Simulation summary

formula, case, theory, remark, result
free-standing (111) slab of polar orthorhombic (Pca21) ZrO2 with 5 cation layers, "polar axis: c, surface substitution: one O by 2 F, substitutions per face: 2, cell area: 46 Å²", one-shot HSE06 on r2SCAN+rVV10 orbitals and geometries, this method missed its lab check; it may have no barrier to the lower form; only metastable; the k-mesh can miss a band edge, ionisation energy from the bulk band edge (polarisation's positive face) 8.99 eV; E_vac − E_VBM(bulk) at the negative polar surface 10.29 eV
"t-Hf0.5Zr0.5O2 (001) slab in vacuum (P42/nmc, 6 cation layers)", "indexed on a 3.6 × 3.6 × 5.2 Å cell, Hf and Zr in alternate planes, at +3% biaxial strain, bare, held to its symmetry", r2SCAN+rVV10, not checked against measurements; keeps its phase only while its symmetry is held; the k-mesh can miss a band edge, IP (average of both sides) 7.21 eV; E_vac − E_CBM averaged over both faces 3.40 eV; computed energy gap (counting any surface states) 3.81 eV
free-standing (011) slab of polar orthorhombic (Pca21) HfO2 with 8 cation layers, "polarized along c, with F⁻ and H⁺ adsorbed on the positive and negative surfaces respectively, each at a coverage of 1 per 37 Å²", one-shot HSE06 on r2SCAN+rVV10 orbitals and geometries, this method missed its lab check; sensitive to the arrangement of H; the k-mesh can miss a band edge, ionisation energy from the bulk band edge (polarisation's positive face) 9.49 eV; E_vac − E_VBM(bulk) at the negative polar surface 6.93 eV
free-standing brookite TiO2(100) slab with 5 cation layers, "indices in the a, b, c = 9.2, 5.4, 5.1 Å setting, adsorbate-free", HSE06 on r2SCAN+rVV10 geometries, not checked against measurements; the k-mesh can miss a band edge, IE (higher-E_vac face) 8.98 eV; depth of the valence band maximum below the lower of the two surface vacuum levels 8.81 eV; electron affinity χ on the side with the higher vacuum level 5.13 eV; electron affinity of the surface with the lower vacuum level 4.97 eV; computed energy gap (counting any surface states) 3.84 eV
a free-standing (100) film of 6 cation layers cut from α-PbO2-type (Pbcn) SnO2, "indexed on a 4.7 × 5.7 × 5.2 Å cell, with 2 HF taken up on each face per 30 Å² cell", one-shot HSE06 on r2SCAN+rVV10 orbitals and geometries, not checked against measurements; sensitive to the arrangement of H; the k-mesh can miss a band edge, IP (average of both sides) 9.53 eV
(001)-oriented freestanding β-Ga2O3 (C2/m) film 6 cation layers thick, "indexed on a 12.2 × 3.0 × 5.8 Å cell, 2×1 cell, with 1 × (3 O replaced by 2 N) on each face per 37 Å² cell", r2SCAN+rVV10, the same calculation in HSE06 missed its lab check; the k-mesh can miss a band edge, ionization energy (IE) from the bulk VBM to the mean vacuum level of the two faces 8.32 eV